PBEsol run on Cs3K2RbS6 (Imm2) finished: formation energy per atom = -0.96 eV/atom
OFR2 run on In7N3P3As (Cm) (remark: doubtful: it includes the strain energy of another functional's geometry) finished: formation energy per atom = -0.14 eV/atom
mBEEF run on TiWMo4Cr2C8 (Fmm2) (remark: doubtful: it includes the strain energy of another functional's geometry) finished: formation energy per atom = 0.03 eV/atom
optB88-vdW run on Sn3S4Te2 (C2/m) finished: formation energy per atom = -0.43 eV/atom
r2SCAN run on Pd8Si (I4/mmm) finished: formation energy per atom = -0.20 eV/atom
PET-OMAD-S+D3(BJ) (machine-learned potential) run on Cd5S2Se3 (I-4m2) finished: formation energy per atom = -0.55 eV/atom
r2SCAN run on Cu4As (I4/m) finished: formation energy per atom = 0.05 eV/atom
PET-OMat-S (machine-learned potential) run on Sc2IrAl (P4/mmm) finished: formation energy per atom = -0.75 eV/atom
PET-OMat-S (machine-learned potential) run on MnFe2Ni3 (Amm2) finished: formation energy per atom = -0.01 eV/atom
HSE06 run on ZrPt2Si2 (P4/nmm) (remark: doubtful: it includes the strain energy of another functional's geometry) finished: formation energy per atom = -1.06 eV/atom
PBEsol run on MgCu2SiS2Se2 (Fmm2) finished: formation energy per atom = -0.63 eV/atom
PBEsol run on Ir3Sn4 (R-3m) finished: formation energy per atom = -0.23 eV/atom
SevenNet-l3i5 (machine-learned potential) run on CuAl2-type iron distannide (remark: not the ground state) finished: formation energy per atom = 0.02 eV/atom
rev-vdW-DF2 run on PtTeCl2 (P-1) finished: formation energy per atom = -0.57 eV/atom
HSE06 run on Co3Cu (P-6m2) finished: formation energy per atom = -0.02 eV/atom
LDA run on lithium lutetium fluoride (LiLuF4) (I4_1/a) (remark: doubtful: it includes the strain energy of another functional's geometry) finished: formation energy per atom = -3.96 eV/atom